Computed values

Mg2CdO3 [I4/mmm]; PBEsol; E_form: -2.13 eV/atom
MgY2S3 [P-3m1]; r²SCAN; E_form: -2.07 eV/atom
MgHfIrAl [F-43m]; PET-OMat-S (machine-learned potential); E_form: -0.63 eV/atom
TiSiO4 [Cmmm]; r²SCAN; E_form: -3.04 eV/atom
CaBeSbH [P3m1]; PET-OMat-S (machine-learned potential); E_form: -0.56 eV/atom
CaCO3 [Imm2]; vdW-DF-C09; E_form: -2.50 eV/atom [experimental value: CaCO3 (limestone (calcite), R-3c): formation enthalpy -1206.9 kJ/mol, or -2.5017 eV/atom (298.15 K)]
MgCd2WN4 [I-42m]; PBEsol; E_form: -0.32 eV/atom
Ba2Sc2Ag2S4TeSe [Amm2]; PBEsol; E_form: -1.44 eV/atom
Cd4ZnSe2Te3 [R3m]; PET-OMat-S (machine-learned potential); E_form: -0.49 eV/atom
ScZnAu4 [Cmmm]; TM; E_form: -0.42 eV/atom
Pb5Se7 [C2/m]; SOGGA11; E_form: -0.20 eV/atom
Ca3ZnO4 [Pm]; BLYP; E_form: -2.78 eV/atom
KMg2Cd2As3 [R-3m]; LAK (remark: doubtful: it includes the strain energy of another functional's geometry); E_form: -0.54 eV/atom
MgGaPO [Pca21]; PBEsol; E_form: -1.33 eV/atom
CdB2GeO6 [R-3]; HSE06; E_form: -2.02 eV/atom
MgZn4Se5 [R3m]; rev-vdW-DF2; E_form: -0.78 eV/atom